{"compound": "La2Pd4AgSb3", "space_group": "C222", "system": "Sn-for-Sb substitution (Sn(Sb)) (5-fold site), 1/9 substitution", "method": "r2SCAN", "lattice parameter along the a axis [angstrom]": 6.483, "cell parameter along the b axis [angstrom]": 6.512, "c lattice constant [angstrom]": 10.58, "⟨d⟩ from the doped site to its 5 NNs [angstrom]": 2.653, "lattice volume change on a per-atom basis [%]": 0.007}